DFT results

| Formula | Symmetry | Theory | Remark | Formation energy from the elements [eV per atom] | observed |
|---|---|---|---|---|---|
| Zn10S6TeSe3 | P1, no. 1 | r2SCAN | doubtful: it includes the strain energy of another functional's geometry | -0.9 | - |
| TiMoN2 (titanium molybdenum nitride) | P-6m2, no. 187 | PBE | doubtful: it includes the strain energy of another functional's geometry | -1.0 | - |
| rock-salt NaF | Fm-3m | PBEsol | - | -2.7 | formation enthalpy -577 kJ/mol, or -2.99 eV/atom (cubic, 298 K) |
| Li2MnCoAs2 | P-4m2 | PBE | doubtful | -0.5 | - |
| Mg2CdZn3O6 (magnesium cadmium zinc oxide) | C2, no. 5 | SevenNet-0 (machine-learned potential) | - | -1.8 | - |
| Pt2Cu3 intermetallic | R-3m, no. 166 | PET-MAD-S 1.6 (machine-learned potential) | - | 0.0 | - |
| Nb2Br3Cl5 | P1, no. 1 | vdW-DF-cx | - | -1.6 | - |
| Cs2TeCl6 | Fm-3m | rSCAN | doubtful: it includes the strain energy of another functional's geometry | -1.5 | - |